First-principles data

reactant complex of the gas-phase abstraction Ni(dmap)2 + CH3 → Ni(CH3N(CH3)CH2CH(CH2)O)(dmap) + CH4, doublet; dmap: 1-dimethylamino-2-propoxide by ωB97M-V//ωB97X-D3(BJ) (remark: not checked against measurements) => enthalpy at 298 K relative to the separated reactants -11.0 kJ/mol
the product complex of the gas-phase protolysis TaH3Br2 + H2 → TaH4Br + HBr, singlet by r2SCAN-D4//ωB97X-D3(BJ) (remark: not checked against measurements) => enthalpy at 298 K relative to the separated reactants 159.8 kJ/mol
pre-reactive complex for the protonolysis reaction Ga(CH3)3 + PH3 → Ga(CH3)2(PH2) + CH4 in the gas phase, total electron spin 0 by r2SCAN-D4//ωB97X-D3(BJ) (remark: not checked against measurements) => enthalpy at 298 K relative to the separated reactants -35.2 kJ/mol
product complex for the gas-phase ligand-exchange reaction InH2F + AlH3 → InH3 + AlH2F, total electron spin 0 by ωB97M-V//ωB97X-D3(BJ) (remark: not checked against measurements) => enthalpy at 298 K relative to the separated reactants -211.2 kJ/mol
pre-reactive complex for the protonolysis reaction RuF5 + HI → RuF4I + HF in the gas phase, multiplicity = 4 by PW6B95-D3(BJ)//ωB97X-D3(BJ) (remark: not checked against measurements) => enthalpy at 298 K relative to the separated reactants -82.1 kJ/mol
the reactant complex of the gas-phase protolysis Mo(N(CH3)2)4 + N2H4 → Mo(N(CH3)2)3(NH2NH) + HN(CH3)2, singlet by r2SCAN-D4//ωB97X-D3(BJ) (remark: not checked against measurements) => enthalpy at 298 K relative to the separated reactants -18.5 kJ/mol
reactant complex of the gas-phase protolysis Ru(acac)2(CO)2 + H2O2 → Ru(acac)(OOH)(CO)2 + Hacac, singlet; Hacac: acetylacetone (enol), acac: acetylacetonate by PW6B95-D3(BJ)//ωB97X-D3(BJ) (remark: not checked against measurements) => enthalpy at 298 K relative to the separated reactants -38.5 kJ/mol
pre-reactive complex for the protonolysis reaction NbCl2F3 + HCl → NbCl3F2 + HF in the gas phase, total electron spin 0 by PW6B95-D3(BJ)//ωB97X-D3(BJ) (remark: not checked against measurements) => enthalpy at 298 K relative to the separated reactants -17.1 kJ/mol
the reactant complex of the gas-phase insertion NbCl5 + SiHCl → Nb(SiHCl2)Cl4, singlet by PBE0-D3(BJ)//ωB97X-D3(BJ) (remark: not checked against measurements) => enthalpy at 298 K relative to the separated reactants -113.9 kJ/mol
the reactant complex of the gas-phase ligand exchange ScBr3 + GeH4 → ScHBr2 + GeH3Br, singlet by PBE0-D3(BJ)//ωB97X-D3(BJ) (remark: not checked against measurements) => enthalpy at 298 K relative to the separated reactants -43.6 kJ/mol
product complex for the gas-phase protonolysis reaction Rh(CH2CHCH2)(CO)2 + CH3CH2OH → Rh(CH3CH2O)(CO)2 + CH3CHCH2, total electron spin 0 by r2SCAN-D4//ωB97X-D3(BJ) (remark: not checked against measurements) => enthalpy at 298 K relative to the separated reactants -13.7 kJ/mol
the reactant complex of the gas-phase abstraction Ru(acac)2(CO)2 + OH → Ru(CH3C(O)CHC(CH2)O)(acac)(CO)2 + H2O, doublet; acac: acetylacetonate by PBE0-D3(BJ)//ωB97X-D3(BJ) (remark: not checked against measurements) => enthalpy at 298 K relative to the separated reactants -43.2 kJ/mol